Calculated properties

| formula | symmetry | theory | remark | mean atomic volume [A^3/atom] |
|---|---|---|---|---|
| BaZn2Si2 | I4/mmm | PET-OMAD-S (machine-learned potential) | - | 19.8 |
| NiAl5 | P4/mmm | GGA-PBEsol | - | 14.7 |
| Cs4CdFeF8 | Cmmm | r²SCAN | - | 20.2 |
| HfNbMn2 | P4/mmm | MACE-MPA-0 (machine-learned potential) | - | 15.0 |
| B3PN2 | Cmcm | r²SCAN+rVV10 | - | 11.2 |
| ordered TiSi1.25Ge0.75 | Cm | GGA-PBEsol | - | 14.6 |
| K3Ag3Sb2 | R-3m | vdW-DF3-opt2 | - | 30.1 |
| ordered CdS0.2Te0.8 | C2/m | GGA-PBEsol | - | 25.7 |
| CaPdSeO6 | P312 | r²SCAN | - | 12.1 |
| ordered Hf0.5Ti0.5ZrCoSi2 | C222 | HSE | - | 16.2 |
| RbTlAu2I4 | I222 | GGA-PBEsol | - | 37.8 |
| VPtSe3Te | Pm | rVV10 | - | 23.0 |
| CsCuTiSe3 | P21/m | PET-OMAD-S (machine-learned potential) | - | 24.8 |
| TiCuAu8 | C2/m | EAM (force field) | - | 16.7 |
| MnNi3Te4 | P-43m | GGA-PBEsol | not the ground state; doubtful: the run may have ended in a false, metastable or unconverged electronic or spin state | 21.2 |
| Co7Pt6 | R-3m | MACE-MPA-0 (machine-learned potential) | - | 13.2 |
| Cd3Zn3Te4Se2 | Cm | PET-OMat-S (machine-learned potential) | - | 30.7 |
| TiTaGe | I4/mmm | SOGGA11 | - | 17.8 |
| Mg7In2 | P-31m | WC | - | 22.8 |
| Na4In3RhSe8 | R-3m | PET-OMat-S (machine-learned potential) | - | 24.0 |
| Fe6CoPt2Ni | P4mm | GGA-PBEsol | - | 12.0 |
| TaCo2Al5 | I4/mmm | r²SCAN+rVV10 | - | 13.4 |
| NiAgZn4 | C2/m | PET-OMat-S (machine-learned potential) | - | 14.3 |
| Pb2SnSSe2 | Imm2 | r²SCAN | - | 28.0 |